Calculated properties

ScRhGa5 (P4/mmm, #123) by MS2 => cell volume per atom 16.7 A^3/atom
GaAl4N2P3 (I-4m2, #119) by Hartree-Fock => calculated band gap E_g 6.46 eV